- In₂Mg₄CaSrO₂ in #123, m/n superlattice, m = 1, n = 1: PBEsol near-Fermi-level density of states (DOS, window half-width ≈ 0.4 eV) 0.345 states/eV per atom